[r2SCAN on r2SCAN+rVV10 geometries] p(2×1)-O/Mo(110) (0.5 ML, threefold hollow), surface Mo atom (bonded to H, O and 10 Mo, and to C of the adsorbate; 1.2 Å below the adsorbate-free surface's top heavy atom) beside reacted InMe3 (split into CH3In (on Mo) and 2 × CH3 (on Mo)), 0.89 nm⁻² coverage (remark: other products may be lower): initial-state Bader charge of Mo (no core hole) = 0.45 e, Q_Bader of Mo (final state, incl. core-hole charge) = 0.00 e